Cs3LuCl3Br3 in R3m by PET-OMAD-S (machine-learned potential) (remark: without LO-TO splitting) -> maximum zone-center phonon frequency (no LO-TO splitting) 248 cm-1
Na3AgS2 in Ibam, #72, under biaxial strain of +1% in the (001) plane by PBEsol -> strain energy per atom 0.589 meV per atom, mean in-plane normal stress in the tension-positive convention 0.524 GPa
SnSi4Ge5 in R3m, #160 by MACE-MPA-0 (machine-learned potential) (remark: without LO-TO splitting) -> maximum zone-center phonon frequency (no LO-TO splitting) 396 cm-1
Fe5Co4Pt in P4/mmm, #123 by PBEsol -> DOS within ~0.2 eV of EF 0.755 states/eV per atom, spin polarization near the Fermi level -57.04 %, largest single-site spin moment (m_max) 2.805 μB
Mg3Zn5O8 in Pm, #6, ordered Pm structure with 54% unlike-atom pairs by PBEsol -> formation energy per atom -1.95 eV atom⁻¹
SnGeSi2O8 in C2, #5, under biaxial strain of -1% in the (010) plane by MACE-MPA-0 (machine-learned potential) -> strain energy per atom 0.453 meV per atom, mean in-plane normal stress in the tension-positive convention -0.431 GPa
body-centered cubic elemental magnesium by r2SCAN -> DOS within ~0.2 eV of EF 0.386 states/eV per atom, Fermi velocity averaged over the Fermi surface 11.44 10⁵ m/s, single-crystal elastic constant C11 39.53 GPa, single-crystal elastic constant C12 39.43 GPa, single-crystal elastic constant C44 36.14 GPa
In2Ga2Se3Te in P3m1, #156 by PBE (remark: doubtful: it includes the strain energy of another functional's geometry) -> formation energy per atom -0.45 eV atom⁻¹
WReS2Se2 in P-6m2, #187 by PBE+D3(BJ) -> DOS within ~0.2 eV of EF 0.443 states/eV per atom, spin polarization near the Fermi level 8.22 %, largest single-site spin moment (m_max) 0.324 μB
BaSi (barium monosilicide) in Cmcm, #63, at p = 1.5 GPa by PBE -> lowest zone-centre optic mode frequency (negative when imaginary) 75.44 cm-1
TaVCrC in P-3m1, #164 by LAK -> DOS within ~0.2 eV of EF 0.547 states/eV per atom
B2 MgAg in Pm-3m, #221, under biaxial strain of +1.5% in the (001) plane by PET-OMAD-S (machine-learned potential) -> lowest zone-centre optic mode frequency (negative when imaginary) 203.8 cm-1
Ti4ZnPbC2 in P-6m2, #187 by MACE-MPA-0 (machine-learned potential) -> V/N 14.8 Å³ per atom
Zr4Sn2CN in P-3m1, #164 by SCAN -> DOS within ~0.2 eV of EF 0.372 states/eV per atom
SnGeO4 in Cmmm, +2% biaxial strain in the (001) plane by PBEsol+D3(BJ) -> V/N 11.2 Å³ per atom
TaW2Mo2 in C2/m, #12 by EAM (force field) -> V/N 16.2 Å³ per atom
NaAgClBr in R3m by PBE+D3 -> harmonic mean of the directional hole effective masses 1.219 m_0, VRH shear modulus G 9.18 GPa, isotropic Young's modulus in the Voigt–Reuss–Hill (VRH) scheme 25.02 GPa, single-crystal elastic constant C11 42.35 GPa, single-crystal elastic constant C12 24.02 GPa
Rh5Ni in P-6m2, #187 by PBE -> DOS within ~0.2 eV of EF 1.900 states/eV per atom
rutile SnO2 in P42/mnm, -3% uniaxial strain along [001] by LDA -> strain energy per atom 11.59 meV per atom, tension-positive uniaxial stress -10.73 GPa
WN (tungsten mononitride) in C2/m, #12 by PBE -> DOS within ~0.2 eV of EF 0.198 states/eV per atom, Fermi velocity averaged over the Fermi surface 5.902 10⁵ m/s
WNb2 in P-3m1, #164, under biaxial strain of -0.5% in the (0001) plane by LDA (remark: doubtful) -> Fermi velocity averaged over the Fermi surface 4.888 10⁵ m/s
TiVO4 in I-4m2 by LDA -> magnetization M 0.15 μB/atom
HfRuSi in P-62m, #189 by PBEsol -> DOS within ~0.2 eV of EF 0.425 states/eV per atom
GeZr4O10 in I4/mmm, #139, at p = 4 GPa by PBEsol -> V/N 10.4 Å³ per atom